Simulation summary

reaction RuO(dmbd)* → RuO* + dmbd* on Ru(0001), dmbd: 2,3-dimethylbutadiene by optB88-vdW//rev-vdW-DF2 (remark: the same calculation in rev-vdW-DF2 missed its lab check; the barrier may be too low, as DFT didn't follow the whole path; DFT didn't follow the whole path; an earlier saddle may be higher) -> activation energy from the adsorbed reactant 0.98 eV
the reaction AlHCl2* → AlHCl* + Cl* on Ir(111) by rev-vdW-DF2 (remark: this method missed its lab check; a bond is so stretched that an adsorbate may be little more than its pieces) -> activation energy from the adsorbed reactant 0.35 eV
CHOH(ads) → CH(ads) + OH(ads) on Cu(111) by rev-vdW-DF2 (remark: this method missed its lab check) -> activation energy from the adsorbed reactant 0.98 eV
splitting of adsorbed CH3CH2CH into adsorbed CH3CH2C and one hydrogen adatom on the nitrogen-terminated (10-11) plane of epsilon-phase TaN by RPBE//rev-vdW-DF2 -> activation energy from the adsorbed reactant 0.51 eV
surface decomposition of C2H2* to CHC* + H* on the Si termination of TaSi2(10-12) by RPBE//rev-vdW-DF2 -> activation energy from the adsorbed reactant 1.03 eV, transition-state energy referenced to the vapour-phase reactant -0.95 eV
reaction HN(CH3)2* → N(CH3)2* + H* on Si-terminated tetragonal MoSi2(112) precovered with 2.4 N(CH3)2 per nm², A = 1.24 nm² by rev-vdW-DF2 (remark: this method missed its lab check on clean surfaces' barriers) -> activation energy from the adsorbed reactant 1.09 eV, activation energy of the reverse reaction from the separately adsorbed products 1.25 eV, difference in gas-referenced transition-state energy between the covered and clean surfaces (covered − clean) 0.19 eV
reaction CO* → C* + O* on Si-terminated C49-TiSi2(021) (axes a < c < b) by RPBE//rev-vdW-DF2 -> activation energy from the adsorbed reactant 1.15 eV, transition-state energy referenced to the vapour-phase reactant 0.46 eV
elementary step cyclo[C(CHCH)CHCHCHCH]* → cyclo[C(CCH)CHCHCHCH]* + H* on the Mo(110) surface by rev-vdW-DF2 (remark: this method missed its lab check) -> activation energy from the adsorbed reactant 0.58 eV
reaction Al(CH3CH(CH2)CH3)(N(CH3)2)* → Al(CH3CH(CH2)CH3)* + N(CH3)2* on Al/Sc-terminated Al3Sc(111) by r2SCAN+rVV10//rev-vdW-DF2 (remark: the same calculation in rev-vdW-DF2 missed its lab check) -> activation energy from the adsorbed reactant 0.75 eV
CH3I* -> CH3* + I* on γ-TiAl(110) with Al termination by r2SCAN+rVV10//rev-vdW-DF2 (remark: the same calculation in rev-vdW-DF2 missed its lab check; the slab's lower magnetic state isn't used) -> activation energy from the adsorbed reactant 0.71 eV, transition-state energy referenced to the vapour-phase reactant 0.26 eV
loss of one N atom from adsorbed CH3N to the Si/Ti-terminated Ti5Si3(0001) surface, leaving CH3* and N* by r2SCAN+rVV10//rev-vdW-DF2 (remark: the same calculation in rev-vdW-DF2 missed its lab check; run without spin, with rev-vdW-DF2's change with spin added; the program warned about an electronic state) -> activation energy from the adsorbed reactant 1.49 eV
the reaction MoNCl* → MoN* + Cl* on Mo/N-terminated β-Mo2N(001) by optB88-vdW//rev-vdW-DF2 (remark: the same calculation in rev-vdW-DF2 missed its lab check; the saddle has no imaginary mode on a rigid slab) -> activation energy from the adsorbed reactant 0.72 eV
the reaction CH3CH2OH* → CH3CH2O* + H* on Rh(111) precovered with 6.0 Cl per nm², 1.01 nm² cell by optB88-vdW//rev-vdW-DF2 (remark: the same calculation in rev-vdW-DF2 missed its lab check on clean surfaces' barriers) -> activation energy from the adsorbed reactant 1.14 eV, activation energy of the reverse reaction from the separately adsorbed products 0.70 eV, difference in gas-referenced transition-state energy between the covered and clean surfaces (covered − clean) 0.14 eV
surface decomposition of Al(CH3)2Br* to Al(CH3)2* + Br* on the Al termination of Al3Ti(110) by rev-vdW-DF2 (remark: this method missed its lab check; an adsorbate has partly split; only an estimate, as no saddle converged; the top lies below the separated reactants or products) -> activation energy from the adsorbed reactant -0.08 eV
loss of one H atom from adsorbed N(CH3)3 to the Al/Co-terminated CoAl(110) surface, leaving CH3N(CH2)CH3* and H* by rev-vdW-DF2 (remark: this method missed its lab check) -> activation energy from the adsorbed reactant 0.56 eV, transition-state energy referenced to the vapour-phase reactant -0.37 eV
reaction NO* → N* + O* on Sc/Si-terminated ScSi(010) (axes c < a < b) by optB88-vdW//rev-vdW-DF2 (remark: the same calculation in rev-vdW-DF2 missed its lab check) -> activation energy from the adsorbed reactant 0.00 eV